rhombohedral Li3AgU3Se8 (R-3m, rhombohedral) was studied in DFT-r2SCAN, where its size of the spin moment per uranium atom with spin-orbit interaction included equals 1.89 Bohr magnetons.